Formula	Space group	System	Method	First-shell Ni bond distance (max.) [angstrom]	Lattice strain perpendicular to the (001) planes [%]
alpha-NiMoO₄	-	+1.6% equibiaxial strain in (001)	HSE	2.135	-1.312
monoclinic Mn₆Fe₃Co₂Ni	Cm	+1.5% equibiaxial strain in (001)	r²SCAN	2.492	-1.219